We ran HSE12s on cubic Tl2PtF6 [Fm-3m] (constrained to the Cs2PtF6 lattice) and found that its calculated smallest direct gap is 4.958 eV.

When h-MgO [P6_3/mmc] is calculated with HSE06 hybrid DFT, the calculated smallest direct gap is 5.048 eV. In experiments on MgO (Fm-3m), the band gap is 7.67 eV (ground-state structure, not zinc-blende; at Γ).